{"formula": "PbCdS2", "sg": "Cm", "xc": "PET-OMat-S (machine-learned potential)", "mean atomic volume [Å³ per atom]": 23.9}